EV93 gives the (001) surface plane of pyroxene-type BiGaO3 (t_film = 19.8 Å) an electron affinity of 1.94 eV.
r2SCAN gives the (100) surface of CaMnF6 (C2/m) (11.7 Å film) an electron affinity of 5.98 eV.